DFT (LDA) predicts that Mg2InBi [Pmmn] (remark: doubtful) has a D(E) averaged from about 0.2 eV below to about 0.2 eV above EF of 0.416 states/eV per atom.

SOGGA predicts that Au2Mg4Pd [R-3m] has an average volume per atom of 18.2 Å^3/atom.